Simulation summary

compound & system & theory & remark & binding energy E$_{b}$ of the titanium 2p3/2 level with respect to the vacuum level of the surface without adsorbates (calibrated to one measured line) [eV] \\
\hline
bare rutile TiO2(110) & surface Ti atom (bonded to 5 O, and to N of the adsorbate; 0.9 Å below the adsorbate-free surface's top heavy atom) beside reacted Hf(NMe2)4 (split into C6H18HfN3 (on O and Ti) and C2H6N (on Ti)), coverage 0.87 per nm² & HSE06 ΔSCF on r2SCAN+rVV10 geometries & its lab check passed, but had no case like this; its calibration, in a metal, may not carry over; other products may be lower; less sure, as electrons probably drifted into a level that the hole pulls down; less sure for a transition metal in a compound & 463.57 \\